First-principles data

crystal; space group; system; method; remark; Zr-91 spin-dipolar hyperfine constant A_dip (A∥ = A_iso + 2A_dip) [MHz]
HfZrO4; Pc; La on Hf's site next to Si on Hf's site, polar orthorhombic phase, Hf and Zr in alternate (001) planes, charge 0, spin 1/2, about C1 symmetry, nucleus: Zr with 7 O at 2.06 to 2.33 Å, 2.17 Å from the atom with the most spin; DD-PBE0 on HSE06 geometries; "a lower, rearranged state exists; the isotropic part lacks core polarization"; -2.84
baddeleyite (zirconia); -; Cr substitutional on Zr, charge 0, spin 1, about C1 symmetry, nucleus: Zr with 7 O at 2.04 to 2.28 Å, 3.1 Å from the atom with the most spin; r²SCAN on HSE06 geometries; "hardly checked against measurements for such a metal; the isotropic part lacks core polarization; in a test radical the isotropic part was over 25% off the all-electron value"; -0.83